compound & space group & theory & bulk modulus [GPa] \\
\hline
Zn3Al5 & Cmmm & DFT (PBEsol) & 83 \\
monoclinic ordered Cd$_{0.25}$Hg$_{0.5}$Zn$_{0.25}$S$_{0.75}$Se$_{0.25}$ & Pm, no. 6 & Stillinger-Weber (force field) & 67 \\